a-Si:H (10% H, H12Si108 cell), reaction Si-Si + HF → Si-F + H-Si of one molecule with one Si-Si bond, at one 2.45 Å bond selected for its low-energy transition state, attacked Si coordinated to 4 Si, leaving Si to 4 Si at 102°, 114° and 118° to that bond
functional: PBE0-D3(BJ) on r2SCAN+rVV10 geometries
remark: not checked against measurements; a learned potential made the glass; some cells of the glass have a lower form
energy of the molecule beside the bond before it reacts (relative to the free gas and the empty glass): -0.16 eV

a-SiO2, reaction Si-O + HCl → Si-Cl + H-O of one molecule with one Si-O bond, for one 1.62 Å Si–O bond chosen for its low-energy transition state, attacked Si coordinated by 4 O, leaving O by 2 Si, Si–O–Si angle 128°
functional: PBE0-D3(BJ) on r2SCAN+rVV10 geometries
remark: not checked against measurements; a learned potential made the glass
energy of the molecule beside the bond before it reacts (relative to the free gas and the empty glass): -0.30 eV

a-Si2N2O, reaction Si-O + NH3 → Si-NH2 + H-O of one molecule with one Si-O bond, attack at the Si of one SiO3N1 unit, 1.63 Å bond picked for low saddle-point energy, leaving O shared by 2 Si with a bridging angle of 120°
functional: r2SCAN+rVV10
remark: not checked against measurements; a learned potential made the glass
energy of the molecule beside the bond before it reacts (relative to the free gas and the empty glass): -1.04 eV

hydrogenated amorphous silicon carbide (a-SiC:H, 42 at.% H, Si40C44H60 cell), reaction Si-C + H2O → Si-OH + H-C of one molecule with one Si-C bond, at one 1.91 Å bond picked for a low product, with the attacked Si bonded to 1 H and 3 C, and the leaving C to 1 H and 3 Si at angles of 101°, 103° and 131° to the bond
functional: rev-vdW-DF2 on r2SCAN+rVV10 geometries
remark: not checked against measurements; the glass is a bond-switching model
energy of the molecule beside the bond before it reacts (relative to the free gas and the empty glass): -0.08 eV

amorphous Si4O5N2, reaction Si-O + HF → Si-F + H-O of one molecule with one Si-O bond, at one 1.59 Å bond picked as typical, with the attacked Si bonded to 4 O, and the leaving O to 2 Si at an angle of 128° to the bond
functional: rev-vdW-DF2 on r2SCAN+rVV10 geometries
remark: not checked against measurements; a learned potential made the glass
energy of the molecule beside the bond before it reacts (relative to the free gas and the empty glass): -0.33 eV

porous organosilicate glass (SiCOH) with two methyl groups to three Si (modelled as Si27C18O45H54), reaction Si-O + HBr → Si-Br + H-O of one molecule with one Si-O bond, at one 1.62 Å bond picked as typical, with the attacked Si bonded to 3 O and 1 C, and the leaving O to 2 Si at an angle of 141° to the bond
functional: rev-vdW-DF2 on r2SCAN+rVV10 geometries
remark: not checked against measurements; the glass is a bond-switching model
energy of the molecule beside the bond before it reacts (relative to the free gas and the empty glass): -0.34 eV

BPSG oxide with atomic ratios B/Si = 3/14 and P/Si = 2/14 (simulation cell Si28B6P4O75), reaction Si-O + HF → Si-F + H-O of one molecule with one Si-O bond, for one 1.6 Å Si–O bond chosen for its low-energy transition state, attacked Si coordinated by 4 O, leaving O by 2 Si, Si–O–Si angle 138°
functional: PBE0-D3(BJ) on r2SCAN+rVV10 geometries
remark: not checked against measurements; the glass is a bond-switching model
energy of the molecule beside the bond before it reacts (relative to the free gas and the empty glass): -0.26 eV

amorphous SiOₓ with x = 1.75 (modelled as Si40O70), reaction Si-Si + HF → Si-F + H-Si of one molecule with one Si-Si bond, at one 2.32 Å bond picked as typical, with the attacked Si bonded to 3 O and 1 Si, and the leaving Si to 3 O and 1 Si at angles of 104°, 114° and 115° to the bond
functional: PBE0-D3(BJ) on r2SCAN+rVV10 geometries
remark: not checked against measurements; the glass is a bond-switching model
energy of the molecule beside the bond before it reacts (relative to the free gas and the empty glass): -0.45 eV